compound & system & theory & remark & absolute vacuum-level difference between the two surfaces [eV] \\
\hline
unsupported 6-cation-layer (100) slab cleaved from ferroelectric o-ZrO$_2$ (Pca21) & polar along c, 1 × (2 N in place of 3 O) on each face of the 26 Å² cell & LDA on r2SCAN+rVV10 geometries & not checked against measurements & 0.00 \\